Simulation summary

| Formula | Symmetry | Theory | Result |
|---|---|---|---|
| tetragonal YScOSe2 | P4/nmm, No. 129 | r2SCAN | field gradient Vzz (O) 1.03 ×10²¹ V/m²; field gradient's asymmetry (O) 0.00; quadrupole coupling size (O) 0.641 MHz; highest NQR line (O) 0.192 MHz |
| orthorhombic Sr2RhPdZn | Imm2, No. 44 | r2SCAN | field gradient Vzz (Pd) -13.8 ×10²¹ V/m²; field gradient's asymmetry (Pd) 0.72; quadrupole coupling size (Pd) 220 MHz; highest NQR line (Pd) 60.9 MHz; field gradient Vzz (Zn) 7.57 ×10²¹ V/m²; field gradient's asymmetry (Zn) 0.85 |
| rhombohedral Sr2CaBiO6 | R-3, No. 148 | r2SCAN | field gradient Vzz (O) 6.76 ×10²¹ V/m²; field gradient's asymmetry (O) 0.13; quadrupole coupling size (O) 4.19 MHz; highest NQR line (O) 1.25 MHz |
| monoclinic C17H19NO2 | Cc, No. 9 | r²SCAN+rVV10 | field gradient Vzz (N) -9.80 ×10²¹ V/m²; field gradient's asymmetry (N) 0.10; quadrupole coupling size (N) 4.85 MHz; highest NQR line (N) 3.75 MHz |